G0W0@r²SCAN, before the exciton gives Ga5O6N (P63mc) a computed band gap by G0W0, before the exciton of 4.60 eV.
G0W0@r²SCAN, before the exciton gives Sc3RhS6 (Fdd2, No. 43) a computed band gap by G0W0, before the exciton of 2.39 eV.
G0W0@r²SCAN, before the exciton gives Al2Ge5O13 (P-1, No. 2) a computed band gap by G0W0, before the exciton of 5.72 eV.
G0W0@r²SCAN, before the exciton gives ZnBe8(SeO5)(SeO4)8 (P1, No. 1) a computed band gap by G0W0, before the exciton of 6.49 eV.